Calculated properties

(10-10) intermetallic SrAu2AgZn2 surface (P-3m1), slab thickness = 3.9 Å by r²SCAN+SOC (remark: doubtful) => near-Fermi-level density of states (DOS, window half-width ≈ 0.2 eV) 0.216 states/eV per atom